DFT results

Q: What does B1WC give for Cd2SeTe (R3m, #160) (at the lattice parameters of Hg2SeTe)?
A: The calculated band gap is 0.99 eV.

Task: estimate the r2SCAN+rVV10 result for Ge2Te3 (P-31m, #162) (uniaxially strained by +0.5% along [0001]).
Answer: calculated band gap 0.00 eV

Task: estimate the GAM result for Cs2MnF2Cl4 (I4/mmm, #139).
Answer: calculated band gap 0.84 eV

Task: estimate the HSE06 result for Ba3Mg2Cu2As4 (P-3m1).
Answer: calculated band gap 0.83 eV